crystal & symmetry & system & experimental value & method & remark & result \\
\hline
Sr2(CN2)Cl2 & C2/m, monoclinic & temperature: 300, mass of: Cl, mass: 88.0 & - & Boltzmann equation in r²SCAN, with Cl's mass set to 88 & - & mean lattice thermal conductivity at 300 K by the Boltzmann equation in r2SCAN, with one element's mass changed 3.20 W/(m K); lattice thermal conductivity in its best direction at 300 K by the Boltzmann equation in r2SCAN, with one element's mass changed 3.61 W/(m K); lattice thermal conductivity in its worst direction at 300 K by the Boltzmann equation in r2SCAN, with one element's mass changed 2.74 W/(m K); ratio of the best direction's lattice thermal conductivity to the worst's at 300 K by the Boltzmann equation in r2SCAN, with one element's mass changed 1.32; mean lattice thermal conductivity with one isotope of each element at 300 K by the Boltzmann equation in r2SCAN, with one element's mass changed 3.25 W/(m K); mean width of the phonons, as a share of their frequency, at 300 K by the Boltzmann equation in r2SCAN, with one element's mass changed 2.03 % \\
CuMg2InS4 (copper magnesium indium sulfide) & Pmn21, orthorhombic & - & - & HSEsol & - & electronic permittivity 4.94; lowest optical vibration at Γ 54 cm⁻¹; highest vibration at Γ, with the longitudinal shift 407 cm⁻¹ \\
La2CdN (lanthanum cadmium nitride) & Cmcm, orthorhombic & - & - & r²SCAN, from the Fermi surface & - & mean plasma frequency 3.05 eV \\
PdZrF6 (palladium zirconium fluoride) & R-3, rhombohedral & - & - & r2SCAN meta-GGA & - & energy of formation -3.02 eV/atom \\
TiMoAs2 & Pmc21 & - & - & r2SCAN meta-GGA & - & shear modulus 86 GPa; Young's modulus 215 GPa \\
HfTi2N3 (hafnium titanium nitride) & Immm, orthorhombic & - & - & r2SCAN meta-GGA & - & width of the clear window above the lowest plasmon 0.00 eV; width of the hyperbolic range of photon energy 0.00 eV; chroma C* 48; lightness L* 89; redness a* -6; yellowness b* 47 \\
VCoP (vanadium cobalt phosphide) & Pnma, orthorhombic & - & - & r2SCAN meta-GGA & - & bulk modulus 213 GPa \\
HgBeTe2 & I-42d & - & - & r²SCAN+rVV10 & - & lattice thermal conductivity in its best direction at 300 K by the Boltzmann equation in r2SCAN 1.75 W/(m K); rise in the lattice thermal conductivity in r2SCAN with dispersion forces at 300 K with one isotope of each element 0.5 % \\
AlS & R3m & temperature: 476 & - & Boltzmann equation in r²SCAN+D4 & - & mean lattice thermal conductivity at 476 K by the Boltzmann equation in r2SCAN 23.44 W/(m K); lattice thermal conductivity in its worst direction at 476 K by the Boltzmann equation in r2SCAN 1.41 W/(m K); ratio of the best direction's lattice thermal conductivity to the worst's at 476 K by the Boltzmann equation in r2SCAN 24.51; mean width of the phonons, as a share of their frequency, at 476 K by the Boltzmann equation in r2SCAN 1.04 %; share of the lattice thermal conductivity that is tunnelling between modes at 476 K by the Boltzmann equation in r2SCAN 0.28 % \\
Nb3Mo2 & P-3m1 & - & - & r²SCAN+rVV10 & - & plasma frequency along a 7.28 eV; plasma frequency along b 7.28 eV; plasma frequency along c 4.58 eV; highest plasma frequency of any direction 7.28 eV \\
lanthanum gallogermanate & P3, trigonal & - & - & r2SCAN meta-GGA & without LO-TO splitting & top optical phonon 772 cm-1 \\
KTb2CuTe4 (potassium terbium copper telluride) & Cmcm, orthorhombic & (001) face & - & r2SCAN meta-GGA & - & surface energy 0.33 J/m2 \\
Zr5GaSb3 & P63/mcm & - & - & r2SCAN meta-GGA & - & net moment 0.00 μB/atom \\
MgAgSb & F-43m & (100) surface & - & r2SCAN meta-GGA & - & surface energy 0.65 J/m2 \\
Y3ScO6 (yttrium scandium oxide) & R-3, rhombohedral & (11-23) face & - & r2SCAN meta-GGA & - & surface energy 1.40 J/m2 \\
Ca2Pt8Si (calcium platinum silicide) & Amm2, orthorhombic & - & - & r2SCAN meta-GGA & - & net moment 0.00 μB/atom \\
Y3CoO6 & Cmc21 & - & - & Boltzmann equation in r²SCAN & - & share of the lattice thermal conductivity that is tunnelling between modes at 300 K by the Boltzmann equation in r2SCAN 12.75 %; mean width of the phonons, as a share of their frequency, in r2SCAN at 300 K 2.6 % \\
SrY2Se4 (strontium yttrium selenide) & Pnma, orthorhombic & - & - & r²SCAN+rVV10 & - & lattice thermal conductivity in its best direction at 300 K by the Boltzmann equation in r2SCAN 3.37 W/(m K) \\
Ti3Mo13 intermetallic & Amm2, orthorhombic & - & - & r²SCAN+rVV10 & - & shear modulus 107 GPa; Young's modulus 280 GPa \\
Ca2ZnSi & Amm2 & - & - & r2SCAN meta-GGA & - & net moment 0.00 μB/atom \\
Cu3Au-type MnPt3 & - & - & - & r2SCAN meta-GGA & - & energy of formation -0.52 eV/atom \\
hafnium silicate & I41/amd, tetragonal & - & density = 6.97 g/cm³ (hafnon (zircon type)) & r2SCAN meta-GGA & - & density 6.95 g/cm³; energy above competing phases -40 meV/atom; cohesive energy 7.18 eV/atom \\
NaNdMo2O8 & I-4 & - & - & r2SCAN meta-GGA & - & density 5.04 g/cm³; energy above competing phases -41 meV/atom \\
Ti6IrAu & Pm-3 & (321) surface & - & r2SCAN meta-GGA & - & work function 3.66 eV \\